Simulation summary

HfGe3Si2N8 [C2/m], C substituting for N (next to 1 Ge, 1 Hf and 2 Si), 1 in 16 / PBEsol / total spin moment per cell 0.916 Bohr magnetons / largest local spin magnetic moment μ$_{spin}$ 0.193 Bohr magnetons